Crystal	Case	Functional	Remark	Result
amorphous SiO2 with 4.1 OH per nm²	reaction [C2H5O]* + MoO2Cl2 → Cl* + [C2H5O]MoO2Cl at a full inhibitor layer of ethanol (bound by EtOH + OH* → C2H5O* + H2O; 3.4 per nm²), 1.45 nm² cell	optB88-vdW//r2SCAN+rVV10	not checked against measurements; an unconfirmed saddle; one patch of a glass that a learned potential made; the slab has a lower form	transition-state energy (relative to the separated reactants) 0.47 eV; activation barrier (from the adsorbed state) 1.19 eV
bare Ru(0001) surface	reaction AlMe3 → AlMe2* + Me* (AlMe3 = trimethylaluminium) at a full inhibitor layer of butanethiol (bound by BuSH → C4H9S* + ½ H2; 5.7 per nm²), 1.57 nm² supercell	rev-vdW-DF2//r2SCAN+rVV10	not checked against measurements; the inhibitors move aside, over an unknown barrier; the top may be a constrained point on the way into the layer	transition-state energy (relative to the separated reactants) 1.71 eV